First-principles data

cubic InP(110) with a monoclinic MgMoO4(110) overlayer; r2SCAN+rVV10; work of separation (WoS) 0.35 J m⁻²; shortest interatomic distance across the interface 2.31 angstrom; interface dipole Δ -0.44 eV
Im-3m Fe(110) on F-43m CuI(110); r2SCAN+rVV10 (remark: this method failed a lab check: work of separation); work of separation (WoS) 1.48 J m⁻²